DFT results

Ag5Cu4 (P31m) by HSE → average DOS within approximately ±0.4 eV of the Fermi level 0.254 states/eV per atom
Mg3Pt12Ag (P4/mmm), In_Mg defect (site 1 of 2), 1 of 6 replaced by HSE12s → average DOS within approximately ±0.4 eV of the Fermi level 0.612 states/eV per atom